Simulation summary

DFT (PBEsol) run on Ta2Nb2SiC2 in R3m, +1.2% biaxial strain in the (0001) plane (remark: doubtful) finished: energy relative to the unstrained cell = 3.562 meV/atom
DFT (r2SCAN) run on AgAu2CuSn2 in No. 71, -2% uniaxial strain along [100] finished: density of states within about 0.2 eV of the Fermi level = 0.322 states/eV per atom, energy relative to the unstrained cell = 1.380 meV/atom, uniaxial stress, positive in tension = -0.867 GPa
PET-MAD-S 1.6 (machine-learned potential) run on Mo3Ta3W2 in No. 44 (remark: without LO-TO splitting) finished: highest zone-center phonon frequency = 212 cm-1
DFT (r2SCAN) run on AlAsIn4N4 in No. 160, -2.4% uniaxial strain along [0001] finished: volume = 16.4 Å³/atom
DFT (r2SCAN) run on Sn3Si2 in R-3m, -2% biaxial strain in the (0001) plane finished: lattice constant a = 4.241 Å, lattice constant c = 53.66 Å, density = 4.915 g/cm³, mean distance to the nearest neighbour = 2.542 Å, shortest distance from Si to its first shell of neighbours = 2.346 Å, longest distance from Si to its first shell of neighbours = 2.601 Å
HSE06+D3 run on CHI3 in No. 173, at 3 GPa finished: calculated smallest direct gap = 3.034 eV, hole mass (harmonic mean over directions) = 0.592 m_e
DFT (r2SCAN) run on CdMg3O4 in No. 166 finished: density = 5.066 g/cm³, mean distance to the nearest neighbour = 2.141 Å, lattice constant a = 3.049 Å, lattice constant c = 60.90 Å, mean distance from the Cd site to its 6 nearest neighbours = 2.328 Å
SCAN+rVV10 run on AsCa2Cs2Sb in No. 99, on the lattice of Cs2Sr2AsSb finished: mean electron effective mass = 0.23 m_e